First-principles data

HSE gives the Sb$_{\mathrm{Ge}}$ defect in rhombohedral germanium telluride (each chemical potential set to the energy per atom of the pure element) (remark: not checked against measurements) a formation energy (E$_F$ = E$_g$/2) of 0.46 eV, a ground-state defect charge for E$_F$ − E$_V$ = E$_g$/2 of 1 e and a formation energy E$_f$ of the defect with charge +1 for a Fermi level at the top of the valence band of 0.09 eV. rev-vdW-DF2 with HSE06 band edges predicts that the Rh$_{\mathrm{Si}}$ defect in 4H-silicon carbide (space group No. 186) (at the 2b position with 4 carbon neighbors averaging 1.89 Å away, atoms exchanged with the elements in their pure form) (remark: not checked against measurements) has a formation energy (E$_F$ = E$_g$/2) of 4.35 eV and a ground-state defect charge for E$_F$ − E$_V$ = E$_g$/2 of 1 e.